First-principles data

crystal  system  theory  remark  result
Al(CH3O)I2 adsorbed on Al-terminated D023-ZrAl3(110)  -  r²SCAN+rVV10//rev-vdW-DF2  the same calculation in rev-vdW-DF2 missed its lab check on binding energies  harmonic Gibbs free energy of adsorption at 10 Pa and 200 °C -1.74 eV; harmonic Gibbs free energy of adsorption at 10 Pa and 300 °C -1.45 eV; harmonic Gibbs free energy of adsorption at 10 Pa and 400 °C -1.16 eV
SiF4 on a C54 TiSi2(131) surface terminated by both Si and Ti atoms (indexed with a < b < c)  -  rev-vdW-DF2  this method missed its lab check on binding energies  harmonic Gibbs free energy of adsorption at 10 Pa and 200 °C 0.60 eV; harmonic Gibbs free energy of adsorption at 10 Pa and 300 °C 0.82 eV; harmonic Gibbs free energy of adsorption at 10 Pa and 400 °C 1.04 eV
CH3CH2CH3 adsorbed on the Al/Cu-terminated (101) surface of θ-CuAl2  -  rev-vdW-DF2  this method missed its lab check on binding energies  harmonic Gibbs free energy of adsorption at 10 Pa and 200 °C 0.78 eV; harmonic Gibbs free energy of adsorption at 10 Pa and 300 °C 0.99 eV; harmonic Gibbs free energy of adsorption at 10 Pa and 400 °C 1.19 eV
SiH2F2 adsorbed on the Si/Ti-terminated Ti5Si3(0001) surface  -  RPBE//rev-vdW-DF2  the same calculation in rev-vdW-DF2 missed its lab check on binding energies; the program warned about an electronic state  harmonic Gibbs free energy of adsorption at 10 Pa and 200 °C -0.25 eV; harmonic Gibbs free energy of adsorption at 10 Pa and 300 °C 0.02 eV; harmonic Gibbs free energy of adsorption at 10 Pa and 400 °C 0.28 eV
EtCpH adsorbed on Al-terminated NiAl(100)  EtCpH: 1-ethylcyclopentadiene  rev-vdW-DF2  this method missed its lab check on binding energies  harmonic Gibbs free energy of adsorption at 10 Pa and 200 °C -1.27 eV; harmonic Gibbs free energy of adsorption at 10 Pa and 300 °C -0.96 eV; harmonic Gibbs free energy of adsorption at 10 Pa and 400 °C -0.65 eV
AlH2(EtCp) adsorbed on Al-terminated Ni2Al3(10-11)  -  rev-vdW-DF2  this method missed its lab check on binding energies; an adsorbate's ring lies on the surface, and has nearly left its metal  harmonic Gibbs free energy of adsorption at 10 Pa and 200 °C -0.89 eV; harmonic Gibbs free energy of adsorption at 10 Pa and 300 °C -0.55 eV; harmonic Gibbs free energy of adsorption at 10 Pa and 400 °C -0.21 eV
MoO2Br2 adsorbate on Mo5Si3(110), Si-terminated  -  rev-vdW-DF2  this method missed its lab check on binding energies  harmonic Gibbs free energy of adsorption at 10 Pa and 200 °C -1.43 eV; harmonic Gibbs free energy of adsorption at 10 Pa and 300 °C -1.12 eV; harmonic Gibbs free energy of adsorption at 10 Pa and 400 °C -0.82 eV
adsorbed cyclo[CH2CH2CHCHCHCHCHCH] on η2-phase CuAl(001) with Al/Cu termination (lattice axes ordered b < c < a)  -  RPBE//rev-vdW-DF2  the same calculation in rev-vdW-DF2 missed its lab check on binding energies  harmonic Gibbs free energy of adsorption at 10 Pa and 200 °C -0.01 eV; harmonic Gibbs free energy of adsorption at 10 Pa and 300 °C 0.28 eV; harmonic Gibbs free energy of adsorption at 10 Pa and 400 °C 0.57 eV
BH3 on the (100) surface of rhodium  -  rev-vdW-DF2  this method missed its lab check on binding energies  harmonic Gibbs free energy of adsorption at 10 Pa and 200 °C -1.83 eV; harmonic Gibbs free energy of adsorption at 10 Pa and 300 °C -1.59 eV; harmonic Gibbs free energy of adsorption at 10 Pa and 400 °C -1.35 eV
Al(CH3CH(CH2)CH3)2(Me-amd) adsorbed on Al-terminated RuAl(100)  Me-amd: N,N'-dimethylacetamidinate  rev-vdW-DF2  this method missed its lab check on binding energies  harmonic Gibbs free energy of adsorption at 10 Pa and 200 °C -0.19 eV; harmonic Gibbs free energy of adsorption at 10 Pa and 300 °C 0.16 eV
CH3CH(CH3)NCHCHNC(CH2)CH3 surface species on NiSi(010) with Ni and Si in the outermost layer (axis lengths b < a < c)  -  r²SCAN+rVV10//rev-vdW-DF2  the same calculation in rev-vdW-DF2 missed its lab check on binding energies  harmonic Gibbs free energy of adsorption at 10 Pa and 200 °C -3.03 eV; harmonic Gibbs free energy of adsorption at 10 Pa and 300 °C -2.68 eV; harmonic Gibbs free energy of adsorption at 10 Pa and 400 °C -2.33 eV
Si2H6 adsorbed on Si-terminated HfSi(210) (axes b < c < a)  -  rev-vdW-DF2  this method missed its lab check on binding energies; an adsorbate has partly split  harmonic Gibbs free energy of adsorption at 10 Pa and 200 °C -0.71 eV; harmonic Gibbs free energy of adsorption at 10 Pa and 300 °C -0.44 eV; harmonic Gibbs free energy of adsorption at 10 Pa and 400 °C -0.16 eV